{"formula": "Ti3Tc2Al", "sg": "P-3m1", "xc": "r2SCAN", "ΔE_f [eV atom⁻¹]": -0.60}
{"formula": "Pa3Al", "sg": "I4/mmm", "xc": "r2SCAN", "ΔE_f [eV atom⁻¹]": -0.13}
{"formula": "RhPSe", "sg": "P213", "xc": "r2SCAN", "ΔE_f [eV atom⁻¹]": -0.74}
{"formula": "Ti2Sn3", "sg": "Fmmm", "xc": "r2SCAN", "ΔE_f [eV atom⁻¹]": -0.05}